Computed values

Compound	System	Functional	Remark	Result
Rh(EtCp)(CO)2 adsorbed on Rh(111) precovered with 7.6 O per nm²	simulation cell of 1.57 nm² in the surface plane	optB88-vdW//rev-vdW-DF2	the same calculation in rev-vdW-DF2 missed its lab check on clean surfaces; the layer rearranges into a higher form than its reference, and a lower one may exist; the layer has a lower arrangement that the search missed; the search may have missed a lower arrangement of the layer	adsorption energy (negative if bound) -2.52 eV
SiHCl3 on clean MgO(100)	coverage 0.71 × 10¹⁴ cm⁻², molecular state	ωB97M-V//r2SCAN+rVV10	not checked against measurements; a bond of the surface opens	adsorption energy (negative if bound) -1.52 eV
Sn(NMe2)4 adsorbed on hydroxylated rutile SnO2(110), with 4.7 terminal OH and 4.7 bridging OH per nm²	coverage 0.78 × 10¹⁴ cm⁻², molecular state	RPBE-D3//r2SCAN+rVV10	not checked against measurements; depends on the slab's thickness; at best metastable, as a reacted form is lower in r2SCAN+rVV10	adsorption energy (negative if bound) -0.93 eV
HBr adsorbed on α-quartz SiO2(10-10) with 7.6 vicinal silanols per nm²	coverage 0.76 × 10¹⁴ cm⁻², molecular state	ωB97M-V//r2SCAN+rVV10	the same calculation in r2SCAN+rVV10 missed its lab check	adsorption energy (negative if bound) -0.25 eV
MoCl5 adsorption on Ge(100)-2×1 with a single Cl on each atom of every dimer	coverage 0.78 × 10¹⁴ cm⁻², molecular state	r2SCAN+rVV10	not checked against measurements	adsorption energy (negative if bound) -0.40 eV
HfCp(NMe2)3 adsorbed on bare GaN(10-10)	coverage 0.55 × 10¹⁴ cm⁻², molecular state	rev-vdW-DF2//r2SCAN+rVV10	not checked against measurements; partly dissociated, with a bond stretched by over 18%; at best metastable, as a reacted form is lower in r2SCAN+rVV10	adsorption energy (negative if bound) -3.08 eV
Ir(Me-amd)(CO)2 adsorbed on Ir(111) precovered with 1.9 Me-amd per nm²	1.61 nm² cell, Me-amd: N,N'-dimethylacetamidinate	optB88-vdW//rev-vdW-DF2	the same calculation in rev-vdW-DF2 missed its lab check on clean surfaces	adsorption energy (negative if bound) -3.11 eV; change in adsorption energy from the clean surface (positive if weaker) 0.25 eV
MoO2Cl2 on the monoclinic ZrO2(-111) facet, hydroxylated with 2.3 terminal and 2.3 bridging OH per nm² and carrying 2.3 H2O per nm²	coverage 0.75 × 10¹⁴ cm⁻², molecular state	HSE06-D3//r2SCAN+rVV10	not checked against measurements; a bond of the surface opens	adsorption energy (negative if bound) -2.30 eV
HBr adsorption complex on an isolated two-dimensional MoSe2 single layer	coverage 0.66 × 10¹⁴ cm⁻², molecular state	HSE06-D3//r2SCAN+rVV10	not checked against measurements	adsorption energy (negative if bound) -0.29 eV
AlH3(N(CH3)3) adsorbed on the Al/Sc-terminated (111) surface of Al3Sc, precovered with 3.4 N(CH3)2/nm²	simulation cell of 1.16 nm² in the surface plane	r2SCAN+rVV10//rev-vdW-DF2	the same calculation in rev-vdW-DF2 missed its lab check on clean surfaces; the layer rearranges into a higher form than its reference, and a lower one may exist; an adsorbed state may be short-lived	adsorption energy (negative if bound) -0.60 eV
Cu(Me-amd) adsorbed on Al-terminated θ-CuAl2(001) precovered with 2.7 CH3CH(CH2)CH3 per nm²	1.46 nm² cell, Me-amd: N,N'-dimethylacetamidinate	optB88-vdW//rev-vdW-DF2	the same calculation in rev-vdW-DF2 missed its lab check on clean surfaces; the surface itself rearranges; the search may have missed a lower arrangement of the layer	adsorption energy (negative if bound) -4.60 eV
hydroxylated monoclinic HfO2(001) (7.6 bridging OH per nm²) with adsorbed TaCl5	coverage 0.95 × 10¹⁴ cm⁻², molecular state	rev-vdW-DF2//r2SCAN+rVV10	not checked against measurements	adsorption energy (negative if bound) -1.84 eV
Al(CH2CHCH2)Cl2 adsorbed on the (100) facet of NiAl with Al as the terminating layer	-	RPBE//rev-vdW-DF2	the same calculation in rev-vdW-DF2 missed its lab check	adsorption energy (negative if bound) -1.94 eV; formation energy (against Al(s), CH4(g), HCl(g) and H2(g)) -0.29 eV
adsorbed CH3CH2OH on Ru(0001) bearing 1.3 preadsorbed 1,1,1,5,5,5-hexafluoroacetylacetonate (hfac) groups per nm²	1.59 nm² cell, hfac: hexafluoroacetylacetonate	r2SCAN+rVV10//rev-vdW-DF2	the same calculation in rev-vdW-DF2 missed its lab check on clean surfaces	adsorption energy (negative if bound) -1.50 eV
H-precovered (17.6 atoms/nm²), Si-terminated C54-TiSi2(111) with adsorbed H2	simulation cell of 1.36 nm² in the surface plane	RPBE//rev-vdW-DF2	the same calculation in rev-vdW-DF2 missed its lab check on clean surfaces; the surface itself rearranges; the layer has a lower arrangement that the search missed; the search may have missed a lower arrangement of the layer; may include a further rebuilding of the surface	adsorption energy (negative if bound) 0.01 eV; change in adsorption energy from the clean surface (positive if weaker) 0.00 eV
Mo(CH2CHCH2)Cp(CO)2 adsorbed on Mo(110) precovered with 9.1 O per nm²	simulation cell of 1.75 nm² in the surface plane	rev-vdW-DF2	this method missed its lab check on clean surfaces	adsorption energy (negative if bound) -3.39 eV
WCl5 adsorbed on hydroxylated bixbyite Y2O3(111), with 3.1 bridging OH per nm²	coverage 0.52 per nm², intact	r2SCAN+rVV10	not checked against measurements; at best metastable, as a reacted form is lower in r2SCAN+rVV10; a bond of the surface opens	adsorption energy (negative if bound) -4.13 eV
AlH2I adsorbed on Al/Cu-terminated η2-CuAl (001) (b < c < a axis convention)	-	rev-vdW-DF2	this method missed its lab check	adsorption energy (negative if bound) -2.21 eV; formation energy (against Al(s), HI(g) and H2(g)) -2.27 eV
Ni(CO)4 on Ni-terminated δ-Ni2Si(100) (b < a < c setting) with 2.9 N(CH3)2 nm⁻² preadsorbed	simulation cell of 1.05 nm² in the surface plane	optB88-vdW//rev-vdW-DF2	the same calculation in rev-vdW-DF2 missed its lab check on clean surfaces; the layer rearranges into a higher form than its reference, and a lower one may exist; an adsorbed state may be short-lived; it may split as it lands	adsorption energy (negative if bound) -1.65 eV; change in adsorption energy from the clean surface (positive if weaker) 0.44 eV
CpHf(NMe2)3 adsorbed on clean W(110)	coverage 0.88 × 10¹⁴ cm⁻², molecular state	rev-vdW-DF2	the same calculation in r2SCAN+rVV10 missed its lab check; partly dissociated, with a bond stretched by over 18%	adsorption energy (negative if bound) -3.92 eV
SiH2Cl2 on the bare 4H-SiC(11-20) surface	coverage 0.93 × 10¹⁴ cm⁻², molecular state	RPBE-D3//r2SCAN+rVV10	the same calculation in r2SCAN+rVV10 missed its lab check; at best metastable, as a reacted form is lower in r2SCAN+rVV10	adsorption energy (negative if bound) -0.66 eV
HCOOH adsorbed on bare Cu(100)	coverage 0.99 per nm², intact	rev-vdW-DF2	the same calculation in r2SCAN+rVV10 missed its lab check	adsorption energy (negative if bound) -0.51 eV
PH3(ads) on bare β-phase Si3N4(10-10)	coverage 0.76 × 10¹⁴ cm⁻², molecular state	rev-vdW-DF2//r2SCAN+rVV10	not checked against measurements	adsorption energy (negative if bound) -1.22 eV
Ta(NtBu)(NEt2)3 adsorbed on bare rutile TiO2(110)	coverage 0.65 × 10¹⁴ cm⁻², molecular state	RPBE-D3//r2SCAN+rVV10	not checked against measurements; depends on the slab's thickness; at best metastable, as a reacted form is lower in r2SCAN+rVV10	adsorption energy (negative if bound) -1.62 eV